Computed values

With AM05, we obtain for Si_Ge in tetragonal Ti2PtNiGe2 (space group No. 115) (1 in 8) (remark: doubtful: it includes the strain energy of another functional's geometry) a substitution energy E_sub of -0.37 eV. With TM, we obtain for the (10-10) facet of trigonal Rb2AgCoCl6 (space group No. 164) (5.9 Å film) a CBM depth below vacuum of 3.77 eV. With hybrid DFT (HSE06), we obtain for the (11-20) facet of trigonal Mg2CdZnO4 (space group No. 156) (5.0 Å film) an ionization potential of 6.36 eV. With DFT-PBEsol, we obtain for the (110) facet of tetragonal ordered IrIn0.5Ga0.5 (space group No. 123) (12.6 Å film) a surface energy σ of 1.71 J/m². Calculations on Sr2Ru3O8 (space group C2/m) with AM05 yield a density of states within about 0.4 eV of the Fermi energy of 0.790 states/eV per atom, a spin polarization near the Fermi level of -9.56 % and a largest local spin magnetic moment μ_spin of 0.826 μB. With HSEsol, we obtain for cubic Cm3CdO4 (space group No. 221) (remark: not the ground state) a net magnetic moment μ of 2.71 Bohr magnetons per atom. Calculations on the (110) facet of orthorhombic Ga3PAs2 (space group No. 36) (11.6 Å film) with PBEsol+D3(BJ) yield a CBM depth below vacuum of 3.90 eV. With DFT (LDA), we obtain for V_Co× (site 2 of 2) in monoclinic CsCo3O6 (space group No. 12) (30-atom cell) a density of states within about 0.4 eV of the Fermi energy of 0.820 states/eV per atom. With PBEsol+DMFT, we obtain for trigonal Mg3Nb6O11 (space group No. 164) a highest long-lived on-site d-electron moment in the paramagnetic (PM) phase of 0.041 μB and a highest instantaneous on-site magnetic moment of the d electrons of 1.511 μB. With DFT-PBEsol, we obtain for the (100) facet of CuMoO4-III (space group No. 2) (4.6 Å film) (remark: not the ground state) a surface energy σ of 2.23 J/m². Calculations on orthorhombic IrNi5Cu2 (space group No. 71) with DFT-PBEsol yield a density of states within about 0.4 eV of the Fermi energy of 1.520 states/eV per atom, a spin polarization near the Fermi level of -10.63 % and a largest local spin magnetic moment μ_spin of 0.163 μB. With HISS+SOC, we obtain for the (11-20) surface of HgAsP (space group R3m) (8.7 Å film) an ionization potential of 4.91 eV. With r2SCAN+rVV10+SOC, we obtain for Al_Zn in rhombohedral Ti2Pt3Zn2 (space group No. 166) (1 in 8) a substitution energy E_sub of -0.52 eV. With DFT-PBEsol, we obtain for the (100) facet of tetragonal B2NP (space group No. 115) (13.0 Å film) a CBM depth below vacuum of 4.87 eV. With PET-OMat-S (machine-learned potential), we obtain for a neutral Al vacancy (next to 4 P) in In5Al2N2P5 (space group Imm2) (28-atom cell, from the pure elements) an E_f of 4.12 eV. Calculations on Re substituting for Mn in YMnCo4 (space group F-43m) (1 in 4) with DFT-PBEsol yield a substitution energy E_sub of 0.99 eV. With BEEF-vdW, we obtain for Rh_Mo in D019 MoCo3 (space group No. 194) (1 in 6) a density of states within about 0.4 eV of the Fermi energy of 1.015 states/eV per atom, a spin polarization near the Fermi level of -2.50 %, a net spin magnetisation per cell of 10.37 μB and a largest local spin magnetic moment μ_spin of 0.756 μB. Calculations on a thin (110)-oriented layer of SrCaMgP2 (about 8 Å thick (on the ordered crystal's own axes), with Cd for the outermost Ca) with HISS yield a computed minimum vertical band gap of 1.806 eV. Calculations on In2Cu2Sn (space group C2/c) with DFT-PBEsol yield a minimum interatomic distance of 2.505 Å. Calculations on a nanosheet of monoclinic Ti2Sn3SSe9 (space group No. 8) (2 layers) with r2SCAN+D3(BJ) yield a density of states within about 0.2 eV of the Fermi energy of 0.222 states/eV per atom. Calculations on the (11-20) facet of rhombohedral TiPd4Al3 (space group No. 166) (6.5 Å film) with r2SCAN+SOC yield a density of states within about 0.2 eV of the Fermi energy of 0.514 states/eV per atom. With r2SCAN+rVV10, we obtain for Ni2InBi3 (space group P42/mcm) a density of states within about 0.4 eV of the Fermi energy of 0.505 states/eV per atom. Calculations on the (11-20) facet of rhombohedral ZnGaAsS (space group No. 160) (17.6 Å film) with hybrid DFT (HSE06) yield an ionization potential of 5.68 eV. With HISS, we obtain for the (100) facet of tetragonal KBH4 (space group No. 137) (4.6 Å film) a CBM depth below vacuum of 0.94 eV.